gas-phase dissociative ionization e⁻ + MePO3H2 → CH3P(O)OH + OH⁺ + 2 e⁻, parent molecule: methylphosphonic acid
functional: ωB97M-V//ωB97X-D3(BJ)
remark: not checked against measurements
thermochemical threshold energy at 0 K: 18.10 eV

gas-phase dissociative electron attachment e⁻ + AlMePh → AlPh⁻ + CH3
functional: CCSD(T)//ωB97X-D3(BJ)
remark: not checked against measurements
thermochemical threshold energy at 0 K: 1.56 eV

Σ9 (221)[1-10] symmetric tilt grain boundary in rock-salt ZrN
functional: LAK + Landauer transport
remark: the same calculation in r2SCAN missed its lab check on pure metals' clean boundaries
specific resistance: 1.81 fΩ m²
mean electron reflection probability: 67.6 %
Landauer conductance per area: 0.3737 ×10¹⁵ S/m²

benzene adsorbed on Ru(0001), with a full layer of H in fcc hollows, coverage 0.99 per nm², intact
functional: vdW-DF2
remark: not checked against measurements
adsorption energy (negative if bound): -0.43 eV

otherwise clean Si(001)-2×1, with its top three layers of Ge, reaction Cl* + H* → HCl(g) (recombinative desorption) at neighbouring atoms of two dimers in one row (Ge-Cl and Ge-H), 2.36 nm² cell
functional: r2SCAN+rVV10
remark: a state with two lone dangling bonds may have a lower, spin-polarized form
zero-point correction to the reaction energy (to the separated products): -0.06 eV

dried amorphous SiO2, with strained, exposed Si and 1.4 free OH per nm², reaction O-H* + HfCl4 → O-HfCl3* + HCl at a full inhibitor layer of aniline (bound by aniline → C6H6N* + H*; 1.4 per nm²), less one molecule per cell,, 1.45 nm² cell, gas at 10 Pa
functional: transition-state theory on optB88-vdW//r2SCAN+rVV10
remark: not checked against measurements; one patch of a glass that a learned potential made; the slab has a lower form; with estimated vibrations
log10 of the net rate per site in s⁻¹, ignoring competing reactions (150 °C): -0.2
log10 of the net rate per site in s⁻¹, ignoring competing reactions (250 °C): 1.4
log10 of the net rate per site in s⁻¹, ignoring competing reactions (350 °C): 1.1

one N atom replacing one O atom in amorphous In-Ga oxide (In:Ga atomic ratio 3:1), at an O site with original In–O bond lengths of 2.14, 2.19 and 2.28 Å
functional: HSE
remark: a learned potential made the glass; not checked against measurements, and a related check on crystals missed; one site in one model
transition level above valence band (+1/-1): 2.09 eV

PdSi (Pnma), jump of one host Si atom into a neighboring Si vacancy, 3.54 Å jump with fractional vector -0.5, 0, 0.36
functional: RPBE + a wind-force scattering model
remark: the same calculation in r2SCAN missed its lab check; its sign is often wrong in transition metals
electron-wind coefficient K, the wind's effective charge times the resistivity (negative if pushed along the electron flow) (current along the jump): -106 μΩ cm

amorphous In-Ga-O with In:Ga = 1:1, O atom (bonded to 1 In and 2 Ga; 3.63 Å from the defect) at interstitial H (charge -1; as H on metal; nearest metals In at 1.7 Å, In at 2.0 Å, Ga at 3.2 Å, Ga at 3.5 Å and In at 3.5 Å)
functional: HSE06 on r2SCAN geometries
remark: such values missed their lab check; a learned potential made the glass; usually not the lowest form at this charge; includes a lasting rearrangement of the glass
quadrupole coupling C_Q of ¹⁷O: 5.06 MHz

amorphous In-Zn-O with In:Zn = 5:1, In atom (bonded to 5 O at 2.06 to 2.31 Å), defect-free, melt-quenched sample 2
functional: HSE06 on r2SCAN geometries
remark: such values missed their lab check, which had only other elements; a learned potential made the glass
quadrupole coupling C_Q of ¹¹⁵In: 213 MHz

(110) surface of NiAl with 1.1 terrace Cl per nm², etch step *NiCl + *Cl → NiCl2(g) (the Ni is an adatom, and takes Cl from the terrace), 0.92 nm² slab cell
functional: rev-vdW-DF2//r2SCAN+rVV10
remark: not checked against measurements; a structure isn't fully relaxed
reaction energy (to the adsorbed products, before desorption): -0.06 eV

elementary step CH3CHC* → CH2CHC* + H* on the Si-terminated (210) surface of HfSi (cell with b < c < a)
functional: r2SCAN+rVV10//rev-vdW-DF2
remark: the same calculation in rev-vdW-DF2 missed its lab check
activation barrier from the adsorbed reactant: 0.59 eV

Mo–ring bond cleavage in adsorbed Mo(cyclo[C(CH2CH2)CHCHCHCH]) on Mo(110), giving Mo* and cyclo[C(CH2CH2)CHCHCHCH]*
functional: harmonic transition-state theory on rev-vdW-DF2
remark: this method missed its lab check on barriers; the barrier may be far too high, as the path may not begin at the reactant's lowest pose; DFT didn't follow the whole path
log10 of the forward rate constant in s⁻¹ (200 °C): 1.7
log10 of the forward rate constant in s⁻¹ (300 °C): 3.7
log10 of the forward rate constant in s⁻¹ (400 °C): 5.1
log10 of the backward rate constant in s⁻¹ (300 °C, per site at unit coverages): 3.0

transfer of one H atom from adsorbed cyclo[C(CH2CH3)(SiH2)CHCHCHCH] to the surface, giving cyclo[C(CH2CH3)(SiH)CHCHCHCH]*, on the silicon-terminated (111) facet of CoSi2
functional: RPBE//rev-vdW-DF2
remark: not checked against measurements
reaction energy (each species adsorbed separately): -0.69 eV

Rh(111) (clean surface), P atom (bonded to 3 Rh of the surface) of reacted PCl3 (split into P (on Rh) and 3 × Cl (on Rh)), surface concentration Γ = 1.01 nm⁻²
functional: r2SCAN ΔSCF on r2SCAN+rVV10 geometries
remark: its lab check passed, but had no case like this; other products may be lower
core-level P 2p3/2 binding energy (from the Fermi level, calibrated to one measured line): 128.50 eV

elementary step CH2OH* → CHOH* + H* at the Al/Rh-terminated (110) surface of RhAl
functional: RPBE//rev-vdW-DF2
remark: not checked against measurements
reaction energy (each species adsorbed separately): 0.08 eV

amorphous In-Zn-O with In:Zn = 1:3, Zn atom (bonded to 5 O; to 4 O without the defect; 2.30 Å from the defect) at interstitial H (charge -1; as a hydroxyl; nearest metals Zn at 2.3 Å, Zn at 2.5 Å, Zn at 2.6 Å, In at 2.7 Å and Zn at 3.0 Å)
functional: r²SCAN
remark: such values missed their lab check; a learned potential made the glass; it may ionize in a larger cell; metals trap two of the electrons, and in HSE06 such forms are almost never as stable as charge +1
quadrupole coupling C_Q of ⁶⁷Zn: 18.3 MHz
field-gradient asymmetry η: 0.53

initially clean asymmetric-dimer Si(100)-p(2×2) with HF added to a coverage of 1.7 × 10¹⁴ cm⁻², recoil ejection of F from the surface, 6.825 eV F recoil perpendicular to and away from the surface, outermost site, 1 F–Si surface bond, cell area 1.18 nm², 0 K, one run
functional: r2SCAN molecular dynamics
greatest force pulling the F back: 3.89 eV/Å
rise of the F at the greatest force: 0.45 Å
angle of its flight from the normal (as the F comes clear): 17 degrees
kinetic energy of its lateral motion (as the F comes clear): 0.08 eV
kinetic energy of the slab (as the F comes clear): 0.30 eV
largest displacement in the slab (as the F comes clear): 0.50 Å

dissociative ionization of gaseous GaCl2(OSiH3) into GaCl(OSiH3) + Cl⁺ + 2 e⁻ by electron impact
functional: r2SCAN-D4//ωB97X-D3(BJ)
remark: not checked against measurements
thermochemical threshold energy at 0 K: 17.15 eV

polar orthorhombic (Pca21) Hf0.5Zr0.5O2 with Ba on 3.12% of the cation sites and compensating vacancies on 1.56% of the O sites, (111) film at +1% biaxial strain, one quasi-random Zr16Hf15BaO63 cell
functional: GGA-PBEsol
remark: not checked against measurements
mean static permittivity (at fixed strain): 25.7
static permittivity normal to the film (at fixed strain): 24.8
mean optical permittivity: 5.30
static permittivity along the long axis a (at fixed strain): 22.5
static permittivity along b (at fixed strain): 27.6
static permittivity along the polar axis c (at fixed strain): 26.9

polar orthorhombic (Pca21) HfO2 with Ba on 3.12% of the cation sites and compensating vacancies on 1.56% of the O sites, (001) film at -1% biaxial strain, one quasi-random Hf31BaO63 cell
functional: GGA-PBEsol
remark: not checked against measurements
mean static permittivity (at fixed strain): 21.7
static permittivity normal to the film (at fixed strain): 22.6
mean optical permittivity: 5.12
static permittivity along the long axis a (at fixed strain): 19.6
static permittivity along b (at fixed strain): 22.8
static permittivity along the polar axis c (at fixed strain): 22.6

monoclinic ZrO2 (P21/c), C on O's site next to a vacancy of O, charge -1, spin 1/2, on the O site with 4 Zr at a mean 2.21 Å and the O site with 3 Zr at a mean 2.09 Å, about C1 symmetry, nucleus: Zr with 7 O at 2.06 to 2.28 Å, 3.39 Å from the atom with the most spin
functional: DD-PBE0 on HSE06 geometries
remark: hardly checked against measurements for such a metal; much of the isotropic part may be the PAW potential's error; the isotropic part is numerically unsure by about 3 MHz; the orbital term is left out, and may be large; the isotropic part lacks core polarization
isotropic ⁹¹Zr hyperfine coupling a: -9.63 MHz

gaseous Mg(vinyl)Cl, name: chloro(vinyl)magnesium
functional: CCSD(T)//ωB97X-D3(BJ)
remark: not checked against measurements
vertical ionization energy: 9.95 eV
adiabatic ionization energy: 9.07 eV
adiabatic electron affinity: 0.64 eV
anion vertical detachment energy: 1.31 eV

bare W(110) slab, reaction C3H9Si* + H2O → C3H10OSi + H* at a full inhibitor layer of chlorotrimethylsilane (bound by SiMe3Cl → SiC3H9* + Cl*; 2.0 per nm²), in-plane cell area 1.48 nm²
functional: optB88-vdW//r2SCAN+rVV10
remark: r2SCAN+rVV10 missed its lab check on layers' densities and losses; a higher saddle may lie on the way; includes a rearrangement of the surface
activation barrier (from the adsorbed state): 0.76 eV

Ir(PF3)2* → Ir(PF3)* + PF3* step on the Si-terminated IrSi(011) surface, indexed with b < a < c
functional: RPBE//rev-vdW-DF2
activation barrier from the adsorbed reactant: 1.03 eV

Hf-substituted perovskite SrTiO3 (1 Hf on Ti sites per 4 formula units), (001) film coherently strained to SrMoO3, space group P1, pseudocubic axes with a ≤ b
functional: r2SCAN+rVV10
remark: not checked against measurements; for one orientation of the dopants; from finite fields, so perhaps 2-3% low
optical permittivity along a: 4.96
optical permittivity along b: 4.96
optical permittivity along c: 4.93

amorphous InGaZnO4 (cooled at 3 K/ps), In atom (bonded to 6 O at 2.13 to 2.22 Å), defect-free, quenched sample 2
functional: r2SCAN with semicore states
remark: such values missed their lab check, which had only other elements; a learned potential made the glass
quadrupole coupling C_Q of ¹¹⁵In: -129 MHz

amorphous HfO2 with 6.7×10¹⁴ OH/cm², benzaldehyde adsorbed, in-plane cell area 1.19 nm²
functional: transition-state theory on optB88-vdW//r2SCAN+rVV10
remark: not checked against measurements; one patch of a glass that a learned potential made
Arrhenius activation energy of molecular desorption (250 °C): 1.27 eV
log10 of the rate constant of molecular desorption in s⁻¹ (150 °C): 2.8
log10 of the rate constant of molecular desorption in s⁻¹ (250 °C): 5.7
log10 of the rate constant of molecular desorption in s⁻¹ (350 °C): 7.7
log10 of the rate constant of molecular desorption in s⁻¹ (450 °C): 9.1

insertion SiCl4(g) + SiH2(g) → SiH2ClSiCl3(g)
functional: CCSD(T)//ωB97X-D3(BJ)
reaction enthalpy at 298 K: -220.7 kJ/mol

[Fe(C2H3N3)(OH)(H2O)4]2+ cation in aqueous media, octahedral, sextet, ligand bound by 1 ring N, protonated at ring N; ligand, in any protonation state: 1,2,4-triazole
functional: ωB97M-V/SMD//B3LYP-D4 with no outer waters
Wiberg bond order from Fe to the ligand's ring N: 0.27
Wiberg bond order from Fe to hydroxide: 0.71
lowest Wiberg bond order from Fe to water: 0.16
highest Wiberg bond order from Fe to water: 0.22

amorphous In-Ga-Zn oxide (In:Ga:Zn = 1:3:2), O atom (neighbours Ga at 1.83 Å (which has 4 O), Ga at 1.87 Å (4 O), In at 2.30 Å (6 O)), defect-free, quenched sample 3, 1 eV broadening, energy scale calibrated to ZnO's measured peak
functional: r2SCAN with half a core hole
remark: such values missed their lab check; a learned potential made the glass
onset of the O K-edge absorption (where the cross-section reaches 0.25 Mb): 532.41 eV
centroid of the O K-edge absorption (over 528 to 548 eV): 538.88 eV
peak energy of the O K-edge absorption (1st of 3 peaks): 534.8 eV
peak energy of the O K-edge absorption (2nd of 3 peaks): 538.0 eV
peak energy of the O K-edge absorption (3rd of 3 peaks): 540.5 eV

gaseous CrO2F⁻, triplet, anion of: fluorodioxochromium
functional: ωB97X-D3(BJ)
Cr-O distance (center to ligand): 1.609 Å
Cr-F distance: 1.841 Å
F-Cr-O angle: 117 degrees
O-Cr-O angle: 126 degrees